Simulation summary

With r2SCAN and r2SCAN+rVV10, we obtain for KTbGeS4 (space group P21) (remark: signs depend on the cell's orientation) an electronic contribution to the Pockels coefficient r22 of -1.71 pm/V, an electronic contribution to the Pockels coefficient r32 of 0.68 pm/V, an electronic contribution to the Pockels coefficient r52 of -0.08 pm/V, an electronic contribution to the Pockels coefficient r43 of 0.54 pm/V, an electronic contribution to the Pockels coefficient r12 of 0.31 pm/V and an electronic contribution to the Pockels coefficient r61 of 0.33 pm/V.

Calculations on Ho3 O7 Ta1 (space group C2221, orthorhombic) with r²SCAN (remark: signs depend on the cell's orientation) yield an electronic contribution to the Pockels coefficient r41 of 0.04 pm/V, an electronic contribution to the Pockels coefficient r63 of 0.04 pm/V and an electronic contribution to the Pockels coefficient r52 of 0.04 pm/V.

With r²SCAN, we obtain for hafnium titanate (space group P1, triclinic) (remark: signs depend on the cell's orientation) an electronic contribution to the Pockels coefficient r22 of 0.63 pm/V, an electronic contribution to the Pockels coefficient r43 of 0.20 pm/V, an electronic contribution to the Pockels coefficient r32 of 0.18 pm/V, an electronic contribution to the Pockels coefficient r61 of 0.05 pm/V, an electronic contribution to the Pockels coefficient r12 of 0.05 pm/V and an electronic contribution to the Pockels coefficient r11 of 0.14 pm/V.

Calculations on Au2 F8 Sr1 (space group I422, tetragonal) with r²SCAN (remark: signs depend on the cell's orientation) yield an electronic contribution to the Pockels coefficient r41 of 0.00 pm/V.

With r2SCAN and r2SCAN+rVV10, we obtain for Au1 Ca1 Sb1 Sr1 (space group F-43m, cubic) (remark: signs depend on the cell's orientation) an electronic contribution to the Pockels coefficient r41 of 0.75 pm/V.

With r²SCAN, we obtain for Ca1 F8 Zn3 (space group Cm, monoclinic) (remark: signs depend on the cell's orientation) an electronic contribution to the Pockels coefficient r33 of 0.03 pm/V, an electronic contribution to the Pockels coefficient r11 of -0.12 pm/V, an electronic contribution to the Pockels coefficient r53 of -0.04 pm/V, an electronic contribution to the Pockels coefficient r62 of 0.15 pm/V, an electronic contribution to the Pockels coefficient r31 of -0.04 pm/V and an electronic contribution to the Pockels coefficient r51 of -0.05 pm/V.

Calculations on P2 S6 Si1 (space group R3, rhombohedral) with r2SCAN and r2SCAN+rVV10 (remark: signs depend on the cell's orientation) yield an electronic contribution to the Pockels coefficient r22 of 1.12 pm/V, an electronic contribution to the Pockels coefficient r33 of 1.19 pm/V, an electronic contribution to the Pockels coefficient r41 of 0.00 pm/V, an electronic contribution to the Pockels coefficient r51 of -0.05 pm/V, an electronic contribution to the Pockels coefficient r13 of -0.03 pm/V and an electronic contribution to the Pockels coefficient r11 of -0.02 pm/V.

With r²SCAN, we obtain for Zn2In2O5 (space group R3m) (remark: signs depend on the cell's orientation) an electronic contribution to the Pockels coefficient r33 of 0.30 pm/V, an electronic contribution to the Pockels coefficient r22 of -0.31 pm/V, an electronic contribution to the Pockels coefficient r13 of 0.02 pm/V and an electronic contribution to the Pockels coefficient r51 of 0.02 pm/V.